- HCO adsorbed on Ru(10-11): rev-vdW-DF2 net charge of the adsorbed species by Bader analysis -0.72 e, adsorbate-induced work function change, one adsorbate per 0.93 nm² -0.11 eV, highest harmonic wavenumber of the adsorbate 2888 cm⁻¹
- Mo(C₆H₆)₂ on C₆H₆-precovered Mo(110) (1.7 C₆H₆/nm²), supercell area of 1.75 nm²: rev-vdW-DF2 net charge of the adsorbed species by Bader analysis -0.83 e, Δφ on adsorption -0.15 eV, highest harmonic wavenumber of the adsorbate 3089 cm⁻¹